N_O defect near the interface between amorphous Al2O3 and the amorphous In3GaZn2O8 beneath it, d = 0.1 Å from interface 1 into a-In3GaZn2O8, first shell 1 Al / 1 Ga / 1 In / DFT-r2SCAN (remark: one site in one model; a metastable level in HSE06; the glass itself may hold the carrier; the same calculation in HSE06 missed its lab check) / transition level above valence band of amorphous In3GaZn2O8 (0/-1) 0.80 eV